Computed values

Calculations on carbon on the aluminum site complexed with calcium on the aluminum site in corundum (alumina) (charge +1, spin 1/2, about C1 symmetry, nucleus: Al with 6 O at 1.83 to 1.97 Å, 1.83 Å from the atom with the most spin) with PBEsol on HSE06 geometries (remark: a lower, rearranged state exists) yield a ²⁷Al C$_Q$ of -6.60 MHz and a net unpaired spin inside the atomic Voronoi polyhedron of -0.004 electrons. With PBE0-D3(BJ)/SMD//B3LYP-D4, we obtain for aqueous-phase scission of the silicon–oxygen bond in Si(OSiH$_3$)F$_2$-OSiH$_3$ (a molecular model for SiO$_2$) by H$_3$PO$_4$ (2 additional explicit water molecules, 1 M etchant, associative mechanism) (remark: this method missed its lab check) a Gibbs energy of activation at 25 °C taken as the largest increase from the reactants or any preceding minimum of 63.3 kJ mol⁻¹ and a log10 k (Eyring, per bond, k in s⁻¹, 25 °C, 1 M etchant) of 1.7. With r²SCAN+rVV10 on rev-vdW-DF2 geometries, we obtain for an ordered monolayer of the carboxylic acid C12H24O3 (R-COOH → RCOO* + ½ H2, R = 11-hydroxyundecyl) on pristine Ag(111) (4.63 molecules per square nanometre, with 1 in the computational cell) (remark: not checked against measurements) a monolayer formation energy per molecule from the uncoated substrate and the vapor (negative values favorable) of -1.41 eV and a work function of the surface without the monolayer of 4.53 eV. Calculations on a short-circuited stack of SrO-terminated SrRuO$_3$(001) bottom electrode, tetragonal P4mm PbTiO$_3$ (001) film and Pd(001) top electrode (17 cation planes thick, ending in TiO2, cubic perovskite SrRuO3 and fcc Pd strained to fit the film, abrupt single-domain model, polarized toward the top interface) with r²SCAN+rVV10 (remark: not checked against measurements; a band edge is near the Fermi level in r2SCAN+rVV10, so carriers may spill into the film) yield a zero-field polarization P$_z$ of the local structure in the middle of the film of 43.3 μC cm⁻². With ωB97M-V//ωB97X-D3(BJ), we obtain for the gas-phase reaction Hf(MeCp)2(CH3)2 + HOSiH2OSiH2OH → Hf(OSiH2OSiH2OH)(MeCp)2(CH3) + CH4 (path: direct proton transfer from the second OH; second reactant: a molecular model of a pair of neighbouring silanols; surface modeled: silica) (remark: not checked against measurements) a ΔH$_{TS}$ (298 K, singlet, step 1 of 2, vs. separated reactants) of 8.3 kJ mol⁻¹. With rev-vdW-DF2, we obtain for the band of the Ga-O stretch of OH bonded to Ga (the higher in wavenumber of 2 such; one mode per cell) at the reacting site before the step O-HfCl3* + H2O → O-HfCl2(OH)* + HCl (earlier: HfCl4 binds at O-H and loses Cl as HCl) on amorphous InGaZnO4 with 6.9 OH per nm² (1.2 nm² cell) (remark: one small patch, and a learned potential made the glass; other bonds also changed, which the equation doesn't show) a mean internuclear distance r of the bonds taking part in the stretch of 1.805 angstrom. With PBEsol ΔSCF on r²SCAN+rVV10 geometries, we obtain for an N atom (bonded to 2 C and Si, and to Ta of the surface; one of 2 alike) of intact adsorbed SiH(NMe2)3 on clean, distorted cubic TaN(100) surface (adsorbed at an areal density of 0.65/nm²) (remark: its lab check passed, but had no case like this; the thin slab distorts; the surface is metastable, as it has a lower form; the slab is probably too thin, so it may be 0.4 eV off; the hole is probably overscreened in this small cell) a N 1s BE (vs. E$_F$, one-point calibration to experiment) of 399.56 eV and a N 1s CLS relative to the substrate component of 0.92 eV. Calculations on P at the Σ7 (321)[-111] symmetric tilt grain boundary in fcc Cu (substituting on the most open Cu site, one solute atom per 0.96 nm²) with DFT-r2SCAN (remark: this method missed its lab check) yield a solute binding energy relative to a substitutional site in bulk Cu, negative if bound of -0.04 eV. With LAK on r²SCAN geometries, we obtain for an O atom (bonded to 3 In; to 3 In and 1 Ga without the defect; 3.95 Å from the defect) at an O vacancy (charge +2; the missing O was bonded to 3 In and 1 Ga; nearest metals In at 2.1 Å, In at 2.2 Å, In at 2.6 Å, Ga at 2.6 Å and In at 3.6 Å) in amorphous indium-gallium oxide (3:1 In:Ga) (remark: such values missed their lab check; a learned potential made the glass) a ¹⁷O NMR quadrupolar coupling parameter C_Q of 3.67 MHz. With r²SCAN-D4//ωB97X-D3(BJ), we obtain for an intermediate of the gas-phase protolysis Sc(Me-amd)Cp2 + HCl → ScCp2Cl + HMe-amd (singlet, whose only reacting bonds are the old Sc-N and the new H-N; HMe-amd: N,N'-dimethylacetamidine, Me-amd: N,N'-dimethylacetamidinate) (remark: not checked against measurements) a ΔH_298 with respect to the isolated reactants of -36.9 kJ mol⁻¹. Calculations on Ir(CH$_2$CHCH$_2$)$_3$ adsorbed on O-precovered Ir(211) with 7.7 O atoms per nm² (surface cell area 1.82 nm²) with rev-vdW-DF2 yield an adsorbate net charge from Bader charge analysis of 0.80 e, an adsorption-induced work function shift Δφ of -1.70 eV and a harmonic ν$_{max}$ of the adsorbate of 3163 cm^-1. Calculations on silicon on the hafnium site complexed with interstitial oxygen in polar orthorhombic hafnium oxide (Pca2$_1$, no. 29) (charge +1, spin 1/2, about C1 symmetry, nucleus: O with 1 O at 1.31 Å, 1 Si at 1.81 Å and 1 Hf at 2.87 Å, part of the defect and with the most spin) with DFT-HSE06 (remark: the electron may be partly the host's own) yield a l = 1 component of the spin population in the atom's PAW sphere of 0.486 electrons. Calculations on the etch step (*Ge)2(*GeH)Ge(SH) + HF(g) → (*Ge)2GeF(SH) + *GeH2 (HF breaking the Ge-Ge dimer bond) on half-SH, half-H terminated Ge(100)-(2×1) surface (one of each per dimer, every SH on the same side of the row) (site Ge starting with bonds to S at 2.26 Å and to Ge at 2.45, 2.46, 2.50 Å, 1.28 nm² cell) with HSE06-D3(BJ)//r²SCAN+rVV10 (remark: r2SCAN+rVV10 missed its lab check on barriers) yield an E$_a$ from the adsorbed state of 1.67 eV, a transition-state energy relative to the separated reactants of 1.23 eV and a backward reaction barrier of 1.47 eV. Calculations on an O atom (neighbours Zn at 1.94 Å (which has 5 O), Zn at 2.01 Å (4 O), In at 2.21 Å (6 O), In at 2.21 Å (5 O); 3.73 Å from the defect) at an O vacancy (charge 0; the missing O was bonded to 1 Ga and 3 Zn; nearest metals Ga at 1.6 Å, Zn at 1.7 Å, Zn at 1.9 Å, Zn at 2.4 Å and Zn at 3.4 Å) in amorphous mixed oxide of indium, gallium and zinc in the atomic proportions 2:1:3 (convolved with a 1 eV broadening function, energies calibrated on the observed peak of ZnO) with r²SCAN with a full core hole (remark: such values missed their lab check; a learned potential made the glass) yield an O K-edge absorption threshold (taken at a cross-section of 0.25 Mb) of 531.68 eV, a centroid energy of the O K-edge absorption spectrum between 528 and 548 eV of 538.32 eV, an E$_{peak}$ (O K-edge XAS, peak 1 of 3) of 533.5 eV, a position of the 2nd of 3 oxygen K-edge absorption peaks of 537.9 eV and an O K-edge absorption peak energy (3rd of 3 peaks) of 544.6 eV. Calculations on adsorbed PF on Al-terminated Ni$_2$Al$_3$(10$\bar{1}$1) with rev-vdW-DF2 yield a shortest P–Al bond length between adsorbate and surface of 2.50 angstrom and a r(F–P) within the adsorbate of 1.66 angstrom. Calculations on the first transition state in the aqueous oxidation of the Si-Si bond of Si(OH)-Si at a corner of a ten-atom cage cut from silicon and capped with H, as on a (111) face (a cluster model of silicon) by peracetic acid with HF (3 further explicit waters, etchant at 1 mol/L, its parts already together, multistep oxidation; at this point: Si-O forms and 2 H transfers) with B3LYP-D4/C-PCM yield a Si–Si distance to the leaving group of 2.460 angstrom, a magnitude of the unstable-mode frequency of 503 cm^-1, a forming Si–O bond distance of 2.040 angstrom and an angle of the bond being formed to the leaving-group bond of 173 deg.